Calculated properties

Mg2Ir3Si (Cmmm) | r2SCAN | interband ε2 (3 eV): 13 | interband ε2 (5 eV): 7.2